Simulation summary

Rb<sub>4</sub>HfSe<sub>4</sub> (space group I-42m), biaxially strained by +1.5% in the (001) plane by hybrid DFT (HSE06) (remark: doubtful: two programs disagree under PBEsol) → lattice constant c 13.83 Å
HfRu<sub>5</sub>Si<sub>4</sub> (space group P4/mmm) by DFT (r2SCAN) (remark: doubtful) → lattice constant c 15.20 Å
InTlF6 (space group R-3) by DFT (r2SCAN) (remark: doubtful) → lattice constant c 15.14 Å
AuPbTeF (space group P4/nmm) by DFT-PBEsol (remark: doubtful) → lattice constant c 9.997 Å